Computed values

BH₂ on the hfac-covered Rh(111) surface (1.3 hfac nm⁻²), 1.57 nm² cell, hfac: hexafluoroacetylacetonate by rev-vdW-DF2 => d(B_ads–Rh_surf), shortest 2.10 Å, d(H_ads–Rh_surf), shortest 1.65 Å, maximum B–H bond distance in the adsorbate 1.46 Å